crystal; symmetry; method; computed smallest direct band-gap energy Eg,dir [eV]
OsSi2; Cmce; HSE06; 1.56